According to r²SCAN, ordered Hf₀.₂₅Zr₀.₇₅Sb₀.₅P₀.₅ (P3m1, trigonal) has an electronic density of states near the Fermi level (within about 0.4 eV) of 0.286 states/eV per atom.
At the PBEsol level, a neutral Sb vacancy in BaZnBiSb (C2/m) (32-atom cell) shows an electronic density of states near the Fermi level (within about 0.4 eV) of 0.301 states/eV per atom.
At the HISS level, a neutral Ga monovacancy (V(Ga)) in Zr₄GaN₃ (P6₃/mmc, hexagonal) (48 atoms/cell) shows an electronic density of states near the Fermi level (within about 0.4 eV) of 0.261 states/eV per atom.
At the PBEsol+D3(BJ) level, Mg₅In₆Al (Immm, orthorhombic) shows an electronic density of states near the Fermi level (within about 0.4 eV) of 0.408 states/eV per atom.
According to HSE06, ordered Hf₁.₅Zr₁.₅C₂N (P-3m1, trigonal) has an electronic density of states near the Fermi level (within about 0.4 eV) of 0.152 states/eV per atom.
According to LDA (VWN), Pt₃NiAl₅ (P3m1, trigonal) has an electronic density of states near the Fermi level (within about 0.4 eV) of 0.527 states/eV per atom.
At the HSE06 level, a neutral Sc monovacancy (V(Sc)) (15-fold site) in Sc₅Sn₃ (P6₃/mcm, hexagonal) (32 atoms/cell) shows an electronic density of states near the Fermi level (within about 0.4 eV) of 0.560 states/eV per atom.
At the TASK level, a S atom occupying a N lattice site (S(N)) (site 1 of 5) in Hf₄Cr₃C₂N₅ (R3m, rhombohedral) (6.67% S doping) (remark: doubtful: the cells may differ in a second way, such as a distortion that only some of them made, so their differences needn't come from the stated change) shows an electronic density of states near the Fermi level (within about 0.4 eV) of 0.314 states/eV per atom, a spin polarization near the Fermi level of 54.81 %, a net spin magnetic moment per cell of 26.65 Bohr magnetons and a maximum local spin moment of 3.218 Bohr magnetons.